DFT results

Formula & Theory & Remark & Nearest-neighbour distance to N at the saddle point for the most facile hop [Å] & Elevation above the unadsorbed surface's outermost atom at the activated state of the easiest hop [Å] & Bader charge in the transition state (TS) of the easiest hop [e] & abs(m_s) of the adatom from Hirshfeld partitioning, saddle point of the lowest-barrier hop [μB] \\
\hline
single N adatom on clean TiN(100) & r2SCAN+rVV10 & the program warned about an electronic state & 1.90 & 1.29 & -0.99 & 0.00 \\